Calculated properties

1. gaseous IrH(CO)3⁺, doublet, cation of: tricarbonylhydridoiridium: ωB97X-D3(BJ) Ir-H distance 1.603 Å, shortest Ir-C distance (center to ligand) 1.980 Å, longest Ir-C distance (center to ligand) 2.066 Å, smallest C-Ir-C angle 96 degrees, largest C-Ir-C angle 167 degrees, smallest C-Ir-H angle 84 degrees
2. gaseous IrH(PF3)2, name: hydridobis(trifluorophosphine)iridium: ωB97X-D3(BJ) Ir-H distance 1.538 Å, Ir-P distance (center to ligand) 2.175 Å, H-Ir-P angle 85 degrees, P-Ir-P angle 141 degrees
3. gaseous IrH(CO)2⁺, doublet, cation of: dicarbonylhydridoiridium: ωB97X-D3(BJ) Ir-H distance 1.532 Å, Ir-C distance (center to ligand) 1.984 Å, C-Ir-C angle 174 degrees, C-Ir-H angle 87 degrees